Simulation summary

## adsorbate-free Rh (111) facet, surface Rh atom (bonded to 9 Rh, and to C and Ga of the adsorbate; 0.2 Å above the adsorbate-free surface's top heavy atom) beside reacted GaEt3 (split into C2H5Ga (on Rh) and 2 × C2H5 (on Rh)), coverage 1.01 × 10¹⁴ cm⁻²
r2SCAN on r2SCAN+rVV10 geometries results
remark: other products may be lower
ground-state q_Bader(Rh): -0.02 e
q_Bader(Rh) with the core hole (hole charge included): -0.12 e